B3LYP-D4/C-PCM gives acid hydrolysis of the Si–O bond in the SiGe cluster model SiH2(GeH3)-OH by aqueous H3O⁺ (3 further explicit waters, etchant at 1 mol/L, associative path) (remark: this method missed its lab check; probably too high, as the hydronium must stay beside the bond) a ΔG(lower → upper point) at T = 25 °C using the barrier-determining pair from ωB97M-V of 50.3 kJ mol⁻¹.

G0W0@ωB97X-D3(BJ)//ωB97X-D3(BJ) gives gaseous ZnMe(NHMe) (name: methyl(methylamido)zinc) (remark: not checked against measurements) an electron binding energy of occupied level 8, numbered downward from the highest with degenerate levels taken together of 16.7 eV, an electron binding energy of occupied level 9, numbered downward from the highest with degenerate levels taken together of 17.0 eV, an electron binding energy of occupied level 10, numbered downward from the highest with degenerate levels taken together of 21.2 eV, an electron binding energy of occupied level 11, numbered downward from the highest with degenerate levels taken together of 21.9 eV and an electron binding energy of occupied level 12, numbered downward from the highest with degenerate levels taken together of 26.3 eV.

r²SCAN ΔSCF on HSE06 geometries gives a Hf atom (bonded to 7 O at 2.01 to 2.39 Å; 2.3 Å from the defect's centre; 2.0 Å into the amorphous HfO2 from the SiO2/HfO2 interface nearest the channel's upper face) at an O vacancy (charge +2; 3.5 Å into the amorphous HfO2 from the SiO2/HfO2 interface nearest the channel's upper face) in a stack of film of HfO2 on SiO2-covered Si(001) (remark: atoms' shifts narrowly missed their lab check; one small model of the interface; atoms move off their sites; the defect has rebonded away from its first site; without the defect, a final state kept from drawing electrons into an empty level; a final state kept from drawing electrons into an empty level; the frozen core made Hf's shifts 21% too large in test molecules) a ΔEB(Hf 4f) relative to the same atom in the defect-free system of 0.93 eV.

RPBE gives an O-vacancy defect close to the Al2O3 (amorphous)/ZnO(11-20) heterointerface (5.3 Å into the amorphous Al2O3 from interface 1, total charge 0, reaction: the O vacancy + H2 → 2 H on its cations) (remark: one path at one site in one model; not checked against measurements) an energy of the initial state with respect to the neutral site plus free H2 of 0.80 eV, an ETS relative to neutral site + H2(g) of 1.53 eV and a ΔEFS vs. neutral site + H2(g) of -0.18 eV.